DFT results

Crystal; System; Theory; Remark; Quadrupole coupling C_Q of ⁶⁷Zn [MHz]
a-InGaZnO4 (low density, 5.24 g/cc); "Zn atom (bonded to 4 O; 3.17 Å from the defect) at an O vacancy (charge +2; the missing O was bonded to 2 In and 1 Zn; nearest metals In at 2.0 Å, In at 2.1 Å, Zn at 2.3 Å, Ga at 3.1 Å and Zn at 3.2 Å)"; HSE06 on r²SCAN geometries; "such values missed their lab check; a learned potential made the glass; includes a lasting rearrangement of the glass"; 27.8